[N12] Ta3WTi2C6 (P-1, triclinic), neutral C-site vacancy (next to 3 Ta and 3 Ti), calculated in a cell of 24 atoms: density of states within about 0.4 eV of the Fermi level = 0.350 states/eV per atom
[r2SCAN] Hf2MoPd (P4/mmm, tetragonal), Pb dopant on a Mo site, 1 in every 8 substituted: density of states within about 0.4 eV of the Fermi level = 0.653 states/eV per atom
[HSE06] Au2ZnAt4 (P-42m, tetragonal), Pt dopant on an Au site, 1 in every 8 substituted: calculated widest gap near the Fermi level = 0.405 eV, calculated gap between filled and empty levels = 0.000 eV
[SevenNet-l3i5 (machine-learned potential)] Ni6Cu3Sn2Sb (P-3m1, trigonal), Li dopant on a Ni site (next to 4 Cu, 1 Sb and 3 Sn), 1 in every 24 substituted: substitution energy = -0.48 eV
[HSEsol] L12 TiRh3, Cu dopant on a Rh site, x_Cu = 4.17%: density of states within about 0.4 eV of the Fermi level = 0.529 states/eV per atom
[r2SCAN] La2Pt3AgSn4 (P-4m2, tetragonal), Ge dopant on a Sn site (site 2 of 3), 1 in every 16 substituted: substitution energy = 0.09 eV
[PBEsol+DMFT] TaTi3C4 (Cmmm), neutral Ti vacancy (site 1 of 2), 32-atom cell: largest lasting moment of a d shell in the paramagnet = 0.087 μB, largest instantaneous moment of a d shell = 1.489 μB
[HSE06] W (Pm-3n, cubic), Li at a substitutional site (12-fold site), 1 in every 32 substituted (remark: doubtful): substitution energy = 2.34 eV
[PET-OMAD-S+D3(BJ) (machine-learned potential)] ZnAlAsS (R3m, rhombohedral): lowest optical phonon at the zone centre (negative if imaginary) = 63.18 cm⁻¹
[PBEsol] Ba5BiSbO2 (Cm, monoclinic): volume = 33.0 Å³ per atom
[PBEsol] Ag3Cu2 (P4/nmm, tetragonal): density of states within about 0.2 eV of the Fermi level = 0.281 states/eV per atom
[PET-MAD-S 1.6 (machine-learned potential)] AgBiF4 (I41md, tetragonal) (remark: without LO-TO splitting): highest zone-center phonon = 473 cm⁻¹
[PET-OMat-S (machine-learned potential)] InAl4AsSb2P2 (Imm2, orthorhombic): volume = 25.9 Å³ per atom
[SevenNet-l3i5 (machine-learned potential)] TiS3 (P21/m, monoclinic), Al dopant on a S site (site 2 of 3), 1 in every 24 substituted (remark: doubtful: it includes the strain energy of another functional's geometry): substitution energy = 0.38 eV
[HSE06] Sc2ZrGaN (P4/mmm, tetragonal), neutral Zr interstitial, calculated in a cell of 30 atoms: density of states within about 0.4 eV of the Fermi level = 0.389 states/eV per atom
[r2SCAN] CoFCl, sheet (remark: doubtful: it relaxed to a cell whose proportions differ from the given one's by over 8%): ionization energy = 6.63 eV
[r2SCAN+SOC] Rh8Cu (I4/mmm, tetragonal), (110) surface plane, 5.6 Å thick film: density of states within about 0.2 eV of the Fermi level = 1.268 states/eV per atom
[HSEsol] In3Al4As7 (Cm), O substituting for As (site 1 of 7), 1 in 21 (remark: doubtful): net spin moment of the cell = 0.500 μB, largest spin moment on one atom = 0.082 μB
[optPBE-vdW] CoCuAl5 (R3m, rhombohedral), (11-20) surface plane, 4.2 Å thick film (remark: doubtful): spin polarisation near the Fermi level = -31.28 %
[HISS] MgCd3SeTe3 (P3m1), (11-20) surface, 11.3 Å film (remark: doubtful: it includes the strain energy of another functional's geometry): surface energy = 0.26 J/m²
[HSE12] Ti2Pt3Zn (C2/m, monoclinic), (100) surface plane, 12.3 Å thick film: density of states within about 0.2 eV of the Fermi level = 0.237 states/eV per atom, spin polarisation near the Fermi level = -15.64 %, largest spin moment on one atom = 0.873 μB
[r2SCAN] Mg4Y3Cu2, film, in (001) orientation,, film thickness ~8 Å, plane indexed on the ordered lattice, Sc replacing the outermost Y atoms (remark: doubtful): density of states within about 0.2 eV of the Fermi level = 0.704 states/eV per atom
[HISS] Ag3ScAl2O6 (C2/m, monoclinic): median energy of the optical transitions = 7.522 eV
[PBEsol] Fe4PtPd2Ni3 (P4mm, tetragonal), Co dopant on a Fe site (site 4 of 4), x_Co = 12.5%: lattice constant a = 2.599 Å, lattice constant c = 18.00 Å, mean distance from the doped site to its 12 nearest neighbours = 2.507 Å, change in volume per atom = -0.389 %